Calculations on interstitial hydrogen in theta-Al<sub>2</sub>O<sub>3</sub> (charge -1, Cs symmetry) with HSE06 at r2SCAN's lattice yield an average distance between the defect H atom and 2 neighboring Al atoms of 1.619 Å.